DFT results

compound  space group  case  expt.  method  remark  result
InSbTe<sub>4</sub>  Cmmm  -  -  DFT-PBEsol  -  density of states within about 0.2 eV of the Fermi level 0.907 states/eV per atom
TiHfSi<sub>2</sub>  Cmmm  -  -  DFT-r2SCAN  doubtful  density of states within about 0.2 eV of the Fermi level 0.487 states/eV per atom
Ti<sub>3</sub>Ge  Pm-3n  -  -  DFT-PBEsol  -  density of states within about 0.2 eV of the Fermi level 1.496 states/eV per atom
In3BP4  P-43m  at 2 GPa  -  DFT-PBEsol  doubtful  hole mass (harmonic mean over directions) 0.454 m_e
Sn<sub>8</sub>S<sub>3</sub>Se<sub>5</sub>  C2/m  -  -  DFT-HSE06  doubtful: the step to a band edge, which was taken from another method's bands, may not hold here  calculated band gap 0.0 eV
AlAuCl<sub>4</sub>  C2/m  -  -  PBE+D3(BJ)  -  lattice constant a 11.63 Å; lattice constant b 3.451 Å; lattice constant c 7.058 Å; density 4.378 g/cm³; mean distance to the nearest neighbour 2.393 Å; β of the conventional cell 101.8 °
silica (SiO<sub>2</sub>)  P6<sub>2</sub>22  -  SiO2 (amorphous): electron mass = 0.5 m_e (film, tunnelling effective mass, thermally grown thin oxide, Fowler-Nordheim tunnelling)  DFT (LDA)  -  electron effective mass 0.53 electron masses
zirconium titanate (ZrTiO<sub>4</sub>)  P-4m2  at 4 GPa  -  DFT-PBE  -  change in volume -2.525 %